DFT results

- gas-phase dissociative ionization e⁻ + GeMe3(NHMe) → GeMe2(NHMe)⁺ + CH3 + 2 e⁻: ωB97M-V//ωB97X-D3(BJ) (remark: not checked against measurements) thermochemical onset at 0 K 9.07 eV
- the gas-phase dissociative ionization e⁻ + Ti(NH3) → Ti + NH3⁺ + 2 e⁻: ωB97M-V//ωB97X-D3(BJ) (remark: not checked against measurements; a ground state's spin is unsure) thermochemical onset at 0 K 10.73 eV
- electron-induced ion-pair dissociation of gaseous Si(SiH₃)₃ into SiH₃⁺ and Si(SiH₃)₂⁻: r2SCAN-D4//ωB97X-D3(BJ) (remark: not checked against measurements) thermochemical onset at 0 K 8.86 eV
- gas-phase dissociative attachment (e + RuO(OH)₂ → OH + RuO(OH)⁻): CCSD(T)//ωB97X-D3(BJ) (remark: not checked against measurements; some of this molecule's thresholds have a large triples correction; a ground state's spin is unsure) thermochemical onset at 0 K 1.54 eV
- the gas-phase dissociative ionization e⁻ + InBr3(OMe2) → InBr2(OMe2)⁺ + Br + 2 e⁻: ωB97M-V//ωB97X-D3(BJ) (remark: not checked against measurements) thermochemical onset at 0 K 10.12 eV
- gas-phase dissociative electron attachment e⁻ + ZrCp2Me2 → ZrCpMe2 + Cp⁻: PBE0-D3(BJ)//ωB97X-D3(BJ) (remark: not checked against measurements) thermochemical onset at 0 K 2.49 eV
- gas-phase reaction e + AgBr → Ag⁺ + Br + 2e: r2SCAN-D4//ωB97X-D3(BJ) (remark: not checked against measurements; includes a large, rough spin-orbit shift) thermochemical onset at 0 K 10.63 eV
- the gas-phase dissociative ionization e⁻ + RuHCl3 → RuHCl2⁺ + Cl + 2 e⁻: B2GP-PLYP-D3(BJ)//ωB97X-D3(BJ) (remark: not checked against measurements; a ground state's spin is unsure) thermochemical onset at 0 K 12.16 eV